According to WC, a neutral B interstitial in Hf3MnIr2 (P4/mmm) (24-atom cell) has a density of electronic states g(E) within roughly 0.4 eV on either side of the Fermi level of 0.559 states/eV per atom. At the PET-OMat-S (machine-learned potential) level, Mn3Co5Ni2 (P4mm, #99) (remark: not the ground state) shows an elastic constant C44 of 143.7 GPa and a polycrystalline Poisson's ratio ν (Hill average) of 0.144. According to r2SCAN+SOC, Mo7Ag (C2/m, #12) has a density of electronic states g(E) within roughly 0.4 eV on either side of the Fermi level of 0.664 states/eV per atom. At the r2SCAN+D3(BJ) level, a neutral Sn vacancy (site 1 of 2) in MgSn3Zn2O6 (Pmm2) (24-atom cell, from the pure elements) shows an E_form of 2.24 eV. At the optB88-vdW level, neutral antisite tellurium on the gallium sublattice (Te_Ga) in AgGaTe2 (silver gallium telluride) (R3m, #160) (28 atoms per supercell) (remark: doubtful: the average over energy may be far from the value at the Fermi level itself, and can even change the other way) shows a density of electronic states g(E) within roughly 0.4 eV on either side of the Fermi level of 0.252 states/eV per atom. According to DFT (PBEsol), Ag substituting for Ru in Ta2RuSi2 (C2/m) (1 in 6) has a theoretical energy separation between the highest filled and lowest empty states of 0.000 eV. At the DFT (PBEsol) level, bismuth substituting for antimony (Bi_Sb) in B2 uranium antimonide (1 out of 16) shows a lattice parameter along the a axis of 3.672 Å, an average nearest-neighbor distance at the 8-coordinate dopant site of 3.218 Å and a ΔV_atom/V_atom of 0.478 %. According to DFT (r2SCAN), the (010) surface of In2Ga2As3Sb (Cm) (6.3 Å film) has a surface energy of 0.53 J m⁻².